First-principles data

(2×1)-reconstructed Si(100) carrying one Cl on every dimer atom, etch step Cl2(g) → Cl (held as an anion, near the surface but with no covalent bond to it) + Cl (on the site's own Si and its neighbour Si), with the surface's Si-Si parted (the first reaction of Cl2 near the Si-Si back bond of (*Si)2(*SiCl)SiCl), surface area of 1.18 nm² per cell by transition-state theory on rev-vdW-DF2//r2SCAN+rVV10 (remark: r2SCAN+rVV10 missed its lab check on barriers; another bond may react more easily) => log10 of the rate per empty site in s⁻¹ for gas-phase reactant at 1 Torr crossing the barrier at 25 °C -5.0, log10 of the rate per empty site in s⁻¹ for gas-phase reactant at 1 Torr crossing the barrier at 250 °C -1.8, log10 of the rate per empty site in s⁻¹ for gas-phase reactant at 1 Torr crossing the barrier at 600 °C 0.0, log10 k_ads→TS (s⁻¹) at 25 °C, adsorbed state as reactant 2.2, log10 k_ads→TS (s⁻¹) at 250 °C, adsorbed state as reactant 6.2